DFT results

RuAu2Te3 (#194) / r²SCAN+rVV10 / magnetic moment: 0.00 μ_B/atom
Ru2Ca2O7 (#227), (311) surface plane / r2SCAN meta-GGA (remark: may be polar) / E_surf: 1.47 J/m²